DFT results

When rhombohedral BiSbSeTe₂ [No. 160] is calculated with PBE+D3(BJ), the volume is 30 Å³ per atom.